DFT results

We ran HISS on a (11-20)-oriented MgTi₃O₆ surface [R-3] (5.2 Å thick) and found that its valence band maximum below the vacuum level is 5.32 eV.